compound & space group & method & result \\
\hline
Na2PaBr6 & P-31c & r2SCAN+rVV10 & magnetisation μ0M 0.040 T \\
Ba2Sr3Sb3 & P6_3/mcm & r2SCAN+rVV10 & Fermi-level density of states 0.13 per eV per atom \\
K2CrNpSe4 & P2/m & r2SCAN+rVV10 & Cr 3d projected DOS at the Fermi level (states/eV per Cr atom) 0.61; Np 6d projected DOS at the Fermi level (states/eV per Np atom) 0.097; Np 5f projected DOS at the Fermi level (states/eV per Np atom) 0.57; Se 4p projected DOS at the Fermi level (states/eV per Se atom) 0.12 \\
LaCu4Au8 & I4/mmm & r2SCAN meta-GGA & imaginary dielectric function ε2 (interband only) at 0.5 eV 105; imaginary dielectric function ε2 (interband only) at 0.75 eV 77; imaginary dielectric function ε2 (interband only) at 1 eV 55; imaginary dielectric function ε2 (interband only) at 1.25 eV 34; imaginary dielectric function ε2 (interband only) at 1.5 eV 24; imaginary dielectric function ε2 (interband only) at 2 eV 12 \\
MgMnV2O6 & Cm & r2SCAN+U & average Bader volume of Mg 5.0 Å3; average Bader volume of Mn 12.3 Å3; average Bader volume of V 7.2 Å3; average Bader volume of O 15.1 Å3 \\
AuPuBr6 & C2/m & r2SCAN+rVV10 shifted to the HSE06 gap & principal refractive index at 589 nm (axis inclined 30° to c) 2.41; refractive index n along [010] at λ = 589 nm 2.61; principal refractive index at 589 nm (56° from a) 2.73 \\
CuTa2F12 & P-1 & r2SCAN+rVV10 & bulk modulus B 25 GPa \\
Ti2FeSb & P2_1/m & r2SCAN meta-GGA & average Bader volume of Ti 11.8 Å3; average Bader volume of Fe 16.5 Å3; average Bader volume of Sb 26.1 Å3 \\